DFT results

compound	symmetry	case	functional	remark	formation energy [eV]
orthorhombic La2Cl3I3	Amm2	neutral La self-interstitial, 24-atom cell, from the pure elements	r²SCAN+D3(BJ)-ATM	doubtful: it includes the strain energy of another functional's geometry	1.34